| formula | space group | system | method | remark | result |
|---|---|---|---|---|---|
| GaP | - | Zr-for-Ga substitution (Zr$_{\mathrm{Ga}}$), global-minimum configuration found for each charge state | DD-r2SCAN | not checked against measurements | principal value of the isotropic elastic dipole tensor, P, for q = +1 and E$_F$ = E$_{VBM}$ (positive = expansive) 8.0 eV |
| Ge | - | substitutional Se (Se$_{\mathrm{Ge}}$), global-minimum configuration found for each charge state | DD-r2SCAN | - | principal value of the isotropic elastic dipole tensor, P, for q = +1 and E$_F$ = E$_{VBM}$ (positive = expansive) 5.2 eV |
| zinc-blende InP | F-43m | Ta on In's site, in its lowest form at each charge | r²SCAN | - | principal value of the isotropic elastic dipole tensor, P, for q = +2 and E$_F$ = E$_{VBM}$ (positive = expansive) 0.3 eV |
| 3C-SiC | No. 216 | Mn in an interstitial position (Mn$_{\mathrm{i}}$), at the energy minimum of the migration path | r²SCAN | not checked against measurements | principal value of the isotropic elastic dipole tensor, P, for q = +1 and E$_F$ = E$_{VBM}$ (positive = expansive) 11.4 eV |